Computed values

SrHOBr [C2/m], sulfur on the oxygen site, substitution level 1/8 / r²SCAN / substitution energy E_sub 3.02 eV
Pd₅Al₂ [C2/c] / EAM (force field) (remark: without LO-TO splitting) / highest-frequency Γ mode without LO–TO splitting 288 1/cm
BaRuIrAs2 [I-4m2], (100) surface, 8.2 Å film / GGA-PBEsol / work function 3.94 eV
HfFe₆Sn₆ [P6/mmm], (10-11) surface plane, 4.1 Å thin film / r²SCAN (remark: not the ground state) / work function 4.57 eV
Zr3GaN [Cmcm], (110) surface, 6.4 Å film / r2SCAN+D3(BJ)-ATM / near-Fermi-level density of states (DOS, window half-width ≈ 0.2 eV) 0.952 states/eV per atom
Zr₃Fe [Cmcm] / GGA-PBEsol / near-Fermi-level density of states (DOS, window half-width ≈ 0.4 eV) 1.235 states/eV per atom
Hf₂MoPtSi₂ [Pmn2₁], vanadium on the hafnium site (9-fold site), substitution level 1/8 / HSE / near-Fermi-level density of states (DOS, window half-width ≈ 0.4 eV) 0.358 states/eV per atom
Bi₂Sb₂S₃Te₃ [Pm] / PET-OMat-S+D3(BJ) (machine-learned potential) / enthalpy of formation -0.27 eV atom⁻¹
Zr₃Nb₂N₅ [C2/m], (100) surface plane, 18.4 Å thin film / GGA-PBEsol / work function 4.46 eV
Nb₁₄VSn [P4/mmm], neutral niobium vacancy (site 2 of 5), supercell size: 32 atoms / HISS / near-Fermi-level density of states (DOS, window half-width ≈ 0.4 eV) 0.795 states/eV per atom
NbCo4Au [F-43m], neutral Nb-on-Au antisite, 24-atom cell, from the pure elements / GGA-PBEsol / E_form -0.65 eV
AlMg₂SbO₆ [R3] / SevenNet-l3i5+D3(BJ) (machine-learned potential) / enthalpy of formation -2.46 eV atom⁻¹